Calculated properties

4H-SiC(0001), with one OH on each top Si atom, ordered monolayer of the silanetriol C6H3F5O3Si (O-H* + R-Si(OH)3 → O-Si(OH)2R* + H2O, R = pentafluorophenyl), 4.07 molecules per nm², 2 per cell; rev-vdW-DF2 (remark: this kind of calculation missed its lab check; on the hexagonally stacked one of this polytype's two terraces; the silanes aren't cross-linked); monolayer thickness (top atom of the uncoated surface to top atom of the molecules, excluding H) 7.3 Å
step Si2H6* + Br* → SiH3SiH2* + HBr* on Si-terminated TaSi2(10-12) at a pre-existing Br coverage of 7.9 per nm², supercell area of 1.53 nm²; harmonic transition-state theory on optB88-vdW//rev-vdW-DF2 (remark: the same calculation in rev-vdW-DF2 missed its lab check on clean surfaces' barriers; the surface itself rearranges; an adsorbed state may be short-lived; the layer has a lower arrangement that the search missed; the barrier may be too high, as the path starts above the reactants' lowest state; the layer rearranges into a higher form than its reference, and a lower one may exist; may include a further rebuilding of the surface); log10 of the backward rate constant in site⁻¹ s⁻¹ at 300 °C and unit coverages 1.8
α-cristobalite SiO2(101) surface with 4.9 NH2/nm², band of the N-C stretch of CH3 bonded to N (mixed with the N-C stretch of CH2 bonded to C and N; C-C stretch of CH3 bonded to C; the higher in wavenumber of 2 such; one mode per cell) at the reacting site after the step N-H* + Hf(NEtMe)4 → N-Hf(NEtMe)3* + HNEtMe, 1.6 nm² surface cell; r2SCAN+rVV10 (remark: one of several forms of this termination; the product may have lower forms); average length of the bonds undergoing the stretching vibration 1.457 Å; axial component of the bond's Cartesian interatomic force constant 19.2 eV/Å²; share of the assigned vibration in the band 41 %
stibnite Sb2S3, Na_Sb defect, Wyckoff 4c, CN = 6 (S), d_avg = 2.84 Å; r2SCAN+rVV10 with HSE06 band edges (remark: a lower state may be missing; a further charge may be stable); lowest value of q among the stable charge states -2 e